First-principles data

Formula, Space group, System, Theory, Remark, Result
GaInO4Zn, "P2/m, No. 10", "point defect Sb_Ga, Ga and Zn ordered in rows, charge 0, atom: Sb with 5 O at 2.02 to 2.26 Å, part of the defect", r2SCAN ΔSCF, "such values missed their lab check, which had only other elements", core-level Sb 3d binding-energy shift (relative to Sb on Ga's site at charge +2) -2.38 eV; initial-state part of the Sb 3d shift (relative to Sb on Ga's site at charge +2) -2.19 eV; final-state (screening) part of the Sb 3d shift (relative to Sb on Ga's site at charge +2) -0.19 eV
rutile GeO2, "P42/mnm, No. 136", "(Sb_Ge–Al_Ge) defect complex, charge 0, atom: Sb with 6 O at 1.93 to 1.97 Å, part of the defect", HSE06 ΔSCF on r2SCAN geometries, "such values missed their lab check, which had only other elements", core-level Sb 3d binding-energy shift (relative to Sb on Ge's site at charge +1) -0.44 eV